{"compound": "a 2-atom Ni cluster on hydroxylated α-Al2O3(0001), with 15.3 bridging OH per nm²", "system": "unreacted with the surface", "method": "rev-vdW-DF2", "remark": "the same calculation in r2SCAN+rVV10 missed its lab check; may include a change of the surface itself", "energy of the heaped or upright form less the flat-lying form [eV]": -0.41}
{"compound": "single Mg atom on suspended single-layer GaS with one V_S in the top face", "method": "HSE06+rVV10 on r2SCAN+rVV10 geometries", "remark": "the same calculation in r2SCAN+rVV10 missed its lab check; a lower state that displaces an atom of the sheet isn't counted", "binding energy (at its deepest site, against the free atom, positive if bound) [eV]": 0.92, "energy relative to an adatom on the pristine sheet (at its deepest site) [eV]": -0.74}
{"compound": "In2O3 with an amorphous structure", "system": "O atom (bonded to 3 In; 3.21 Å from the defect) at an O vacancy holding one H (charge +1; as H on metal; the missing O was bonded to 4 In; nearest metals In at 1.9 Å, In at 2.2 Å, In at 2.3 Å, In at 2.5 Å and In at 3.7 Å)", "method": "r2SCAN", "remark": "not checked against measurements; a learned potential made the glass; without the cell's charged background, about 0.2 eV higher per unit of positive charge; with the core hole its sign may differ", "initial-state O 1s binding-energy shift (relative to its element's mean in the defect-free film) [eV]": -0.30, "initial-state O 1s binding-energy shift (relative to the same atom without the defect) [eV]": -0.01}
{"compound": "Ru(CH3)F4* + H* -> RuF4* + CH4* on Ru (0001)", "method": "optB88-vdW//rev-vdW-DF2", "remark": "the same calculation in rev-vdW-DF2 missed its lab check", "activation barrier from the separately adsorbed reactants [eV]": 1.24}
{"compound": "gas-phase metathesis of AlCl3 with SiH3N(CH3)2 to form Al(N(CH3)2)Cl2 and SiH3Cl", "method": "ωB97X-D3(BJ)", "reaction entropy at 298 K and 1 bar [J/(mol K)]": -10.9, "zero-point contribution to the reaction enthalpy [kJ/mol]": 0.6}
{"compound": "gas-phase dissociation V(NEtMe)4⁻ → V(NEtMe)3 + NEtMe⁻", "method": "ωB97M-V//ωB97X-D3(BJ)", "remark": "not checked against measurements", "dissociation energy at 0 K [eV]": 2.97}
{"compound": "zinc-blende AlAs", "space_group": "F-43m", "system": "Cl on As's site", "method": "r2SCAN with HSE06 band edges", "remark": "a further charge may be stable", "highest stable charge [e]": 2, "lowest stable charge [e]": 0.00}
{"compound": "ZnO", "system": "substitutional N impurity at the O site next to an O vacancy, charge 0, spin 1/2, about Cs symmetry, nucleus: Zn with 3 O at 1.93 to 1.98 Å, 3.37 Å from the atom with the most spin", "method": "HSE06", "remark": "this charge is never the stable one", "quadrupole coupling eQVzz/h of ⁶⁷Zn [MHz]": 40.5, "field-gradient asymmetry η": 0.34, "net spin on the atom (in its Voronoi cell) [electrons]": 0.136, "net s spin on the atom (in its PAW sphere) [electrons]": 0.014, "net p spin on the atom (in its PAW sphere) [electrons]": 0.021, "net d spin on the atom (in its PAW sphere) [electrons]": 0.005}